Computed values

compound  symmetry  system  method  remark  average DOS within approximately ±0.2 eV of the Fermi level [states/eV per atom]
CuSbS₂  #31  (100) face, thickness t = 5.8 Å  GGA-PBE  doubtful  0.242